Calculated properties

Formula  Space group  System  Functional  Distance from the C atom to its nearest neighbour, P (charge +1) [Å]  Displacement of the C atom from the lattice site (charge +1) [Å]
zinc blende AlP  F-43m, cubic  C substitutional on Al (C(Al))  r2SCAN  2.01  0.01